Calculated properties

## LaAu₂Zn₂(100) surface in I4/mmm, slab thickness = 8.2 Å
HSE06 results
electron work function: 3.61 eV

## TiCoNiCu(110) surface in P4mm, slab thickness = 6.3 Å
PBEsol results
electron work function: 4.74 eV

## MnRhSb in F-43m, (110) surface, 10.6 Å film
vdW-DF2 results
electron work function: 4.74 eV

## CdSn₄Te₅(100) surface in I4/m, slab thickness = 4.9 Å
PBEsol results
electron work function: 4.24 eV

## TaRu3Al2 in P4/mmm, (110) surface, 6.5 Å film
r2SCAN+SOC results
electron work function: 4.77 eV

## MgZnBi, antimony replacing bismuth in a sheet, 1 in every 8 substituted
r2SCAN+SOC results
remark: doubtful
electron work function: 4.02 eV

## Rh5Zn in P4/mmm, (101) surface, 10.5 Å film
r2SCAN+D3(BJ)-ATM results
electron work function: 4.61 eV

## MgSc₂Co(110) surface in P4/mmm, slab thickness = 6.6 Å
r²SCAN results
electron work function: 3.61 eV

## ZrCr₂Al₄(101) surface in I4/mmm, slab thickness = 11.8 Å
r2SCAN-L results
electron work function: 4.49 eV

## CoAu₅, (101)-oriented film, parent-cubic {331} orientation, thickness of about 11 Å, with replacement of the outermost gold by nickel
HSE12 results
remark: doubtful
electron work function: 4.44 eV

## NiAl₂(100) surface in I4/mmm, slab thickness = 8.0 Å
r²SCAN results
electron work function: 4.68 eV

## Ba2AuCu in R3m, (11-20) surface, 6.8 Å film
r²SCAN results
electron work function: 2.56 eV

## Ba₄Zn₂In(101̄1) surface in R3̄m, slab thickness = 14.6 Å
HSE06 results
electron work function: 2.28 eV

## HfZr₂C₃(101̄0) surface in P3̄m1, slab thickness = 14.2 Å
r²SCAN results
electron work function: 3.57 eV

## ZrTaSi(100) surface in P4/nmm, slab thickness = 7.6 Å
vdW-DF3-opt2 results
electron work function: 4.26 eV

## platinum diselenide, chlorine replacing selenium in a sheet, with 12.5% chlorine
HSE06 results
remark: doubtful
electron work function: 4.93 eV

## Ca₄Al₂N, (110)-oriented film, ~8 Å thick, indexed on the ordered crystal's axes, outermost Ca replaced by Sr
r²SCAN results
electron work function: 2.42 eV

## ScHfCo₂(110) surface in P4/mmm, slab thickness = 4.4 Å
PBEsol results
electron work function: 3.74 eV

## ZrNiSi(112̄0) surface in P6₃mc, slab thickness = 8.0 Å
HSE06 results
electron work function: 3.97 eV

## HfTi3Pd2 in P4mm, (110) surface, 6.6 Å film
HSE06 results
electron work function: 3.89 eV

## SrRh₂Zn₂(100) surface in I4/mmm, slab thickness = 10.6 Å
MVS results
electron work function: 3.88 eV

## BaLaAu₂Sn₂(112̄0) surface in P3̄m1, slab thickness = 9.6 Å
HSE06 results
electron work function: 3.57 eV

## Y6GaSb2 in P-62m, (10-10) surface, 14.1 Å film
r²SCAN results
electron work function: 3.13 eV

## GdFe₂B₂(100) surface in I4/mmm, slab thickness = 3.6 Å
PBEsol results
electron work function: 3.08 eV